First-principles data

Within HSE, Mn on Ga's site next to Zn on Ga's site in wurtzite GaN (P63mc) (charge 0, spin 3/2, about Cs symmetry, nucleus: Zn with 4 N at 2.00 to 2.13 Å, part of the defect, 3.2 Å from the atom with the most spin) (remark: the isotropic part lacks core polarization) is found to have a ⁶⁷Zn A-tensor principal value closest to zero of 3.68 MHz, a ⁶⁷Zn HFC tensor eigenvalue of intermediate magnitude of 3.88 MHz and a ⁶⁷Zn principal hyperfine coupling constant (largest in magnitude) of 3.93 MHz.